We ran optB88-vdW on monoclinic MoSeTe (Pm) and found that its computed band gap is 0.72 eV. When orthorhombic Y3NbO7 (Cmcm) is calculated with PBEsol, the computed band gap is 2.87 eV. When the (001) cubic Fe surface (Fm-3m) (t_film = 3.4 Å) is calculated with PBE (remark: doubtful), the density of states within about 0.2 eV of the Fermi level is 2.659 states/eV per atom. When wurtzite CdTe is calculated with r2SCAN (remark: doubtful: it includes the strain energy of another functional's geometry), the energy of formation is -0.56 eV/atom. Measurements on CdTe (F-43m) find a formation enthalpy of -24.1 kcal/mol, or -0.523 eV/atom. When a freestanding sheet of orthorhombic GeS (thickness 1 layer) is calculated with rev-vdW-DF2, the cleavage energy is 0.51 J/m2. We ran PBEsol on a neutral Sb vacancy (site 1 of 2) in Ga3AsSb2 (P3m1) (24-atom cell) (remark: doubtful) and found that its density of states within about 0.4 eV of the Fermi level is 0.163 states/eV per atom. When the (110) zinc-blende ZnTe surface (t_film = 4.4 Å) is calculated with PBE, the mean distance to the nearest neighbour is 2.595 Å, the distance between the film's outermost nuclei is 2.633 Å and the shortest distance between two atoms is 2.595 Å. We ran LDA on Cu at the Zn position (CuZn) in rhombohedral ZnSiO3 (R32) (on 1 of 8 sublattice sites) (remark: doubtful: it includes the strain energy of another functional's geometry) and found that its substitution energy is 2.47 eV. We ran r2SCAN+rVV10 on a sheet of SrPbPI (R3m) (1 layer) (remark: doubtful) and found that its electron affinity is 5.00 eV. When Bi3SbI12 (R3) is calculated with PET-OMat-S+D3(BJ) (machine-learned potential), the bulk modulus is 11 GPa. When monoclinic InGa2Al3N6 (Cm) is calculated with HSE06@PBE, the computed widest gap near the Fermi level is 3.183 eV and the computed gap between filled and empty levels is 3.183 eV. When the (100) surface of SiGeO4 (P21) (8.8 Å film) is calculated with PBE, the ionization energy is 7.13 eV. We ran PBEsol on GeSiN2O (Cm) and found that its lattice constant a is 5.649 Å, its lattice constant b is 9.141 Å, its lattice constant c is 5.007 Å and its β of the conventional cell is 90.51 °. We ran PBEsol on the (100) surface of NaTaO3 (Cmcm) (3.6 Å film) (remark: doubtful: it includes the strain energy of another functional's geometry) and found that its surface energy is 0.41 J/m2. We ran r2SCAN on the (001) rock-salt MgO surface (t_film = 12.5 Å) and found that its electron affinity is 1.12 eV. When MgO (Fm-3m) is measured, the electron affinity is 0.85 eV. When Sc4AlInN6 (C2) is calculated with PBE, the density is 4.978 g/cm³, the mean distance to the nearest neighbour is 2.182 Å, the lattice constant a is 5.508 Å, the lattice constant b is 9.542 Å, the lattice constant c is 5.467 Å and the β of the conventional cell is 109.6 °. We ran rSCAN on L12 AuCu3 (Pm-3m) and found that its density of states within about 0.2 eV of the Fermi level is 0.274 states/eV per atom. We ran HSEsol on a freestanding sheet of trigonal ordered In0.5Ga0.5S (P-3m1) (thickness 1 layer) (remark: doubtful) and found that its ionization energy is 6.85 eV. When rhombohedral Hf2Zr2WC5 (R-3m) is calculated with PBE, the density of states within about 0.4 eV of the Fermi level is 0.227 states/eV per atom. When the (100) orthorhombic TiNiGeSi surface (Pmn21) (t_film = 3.8 Å) is calculated with r2SCAN, the work function is 4.60 eV. We ran PBE on rhombohedral ordered Mg0.6Cd0.4O (R-3m) and found that its computed band gap is 1.68 eV. When Cd3ZnTe4 (P-43m) is calculated with SCAN, the computed band gap is 0.94 eV. When the (101) tetragonal Co2NiSi6 surface (I4/mmm) (t_film = 3.7 Å) is calculated with PBE, the surface energy is 1.53 J/m2. We ran rVV10 on Ti at the Sc position (Ti_Sc) in trigonal ScVBr6 (P-31m) (on 1 of 6 sublattice sites) and found that its lattice constant a is 6.511 Å, its lattice constant c is 6.357 Å, its mean distance from the doped site to its 6 nearest neighbours is 2.558 Å and its change in volume per atom is -0.575 %.